Calculations on monoclinic Ba4As2ICl in P2/m with r2SCAN+rVV10 yield an average net Bader charge per Ba atom of 1.36 e, an average net Bader charge per As atom of -1.87 e, an average net Bader charge per I atom of -0.82 e and an average net Bader charge per Cl atom of -0.89 e.

With r2SCAN meta-GGA, we obtain for cubic NbNiCuIn in F-43m an average net Bader charge per Nb atom of 1.03 e, an average net Bader charge per Ni atom of -0.68 e, an average net Bader charge per Cu atom of -0.47 e and an average net Bader charge per In atom of 0.12 e.

With r2SCAN meta-GGA, we obtain for orthorhombic Ba2ZnSi in Amm2 an average net Bader charge per Ba atom of 1.10 e, an average net Bader charge per Zn atom of -0.72 e and an average net Bader charge per Si atom of -1.48 e.

With r2SCAN meta-GGA, we obtain for hexagonal Ca2Sn in P63/mmc an average net Bader charge per Ca atom of 1.28 e and an average net Bader charge per Sn atom of -2.56 e.